{"compound": "H at an interstitial site in low-density amorphous InGaZnO4, ρ = 5.53 g cm⁻³", "system": "168-atom sample no. 5", "method": "DD-PBE0 + transition-state theory with r2SCAN prefactors", "remark": "a learned potential made the glass; the activation energy is too high, to judge by measurements", "log10 D (cm²/s) at 100 °C, EF at the CBM, with trapping in charge state -1": -22.3}
{"compound": "α-Al2O3", "system": "Y–Zn defect pair (Y_Al–Zn_Al), charge +1, spin 1, about C1 symmetry, nucleus: O with 4 Al at 1.86 to 2.00 Å, 4.7 Å from the atom with the most spin", "method": "hybrid DFT (HSE06)", "¹⁷O principal hyperfine coupling constant (smallest in magnitude) [MHz]": 0.64, "¹⁷O A-tensor eigenvalue of intermediate magnitude [MHz]": 0.67, "oxygen-17 hyperfine interaction tensor eigenvalue farthest from zero [MHz]": -17.6, "A_iso^core(¹⁷O) [MHz]": 4.94}
{"compound": "CH3CHI adsorbed on Ru(0001) precovered with 9.8 O per nm²", "system": "1.02 nm² cell", "method": "rev-vdW-DF2", "remark": "this method missed its lab check on clean surfaces", "E_f [CH4(g)/HI(g)/H2(g) reference] [eV]": 0.74, "ΔE_ads relative to the clean surface (positive = weaker adsorption) [eV]": -1.14}
{"compound": "unsupported (100) thin film of I41/amd anatase TiO2 with a thickness of 8 metal-atom layers", "system": "2×1 cell, with 2 × (3 O replaced by 2 N) on each face per 72 Å² cell", "method": "r2SCAN+rVV10", "remark": "not checked against measurements", "effective coordination number (ECoN) of cation layer 1, counted from the surface (average of the two surfaces)": 3.8, "effective coordination number (ECoN) of cation layer 2, counted from the surface (average of the two surfaces)": 5.2, "effective coordination number (ECoN) of cation layer 3, counted from the surface (average of the two surfaces)": 5.9, "effective coordination number (ECoN) of cation layer 4, counted from the surface (average of the two surfaces)": 5.9}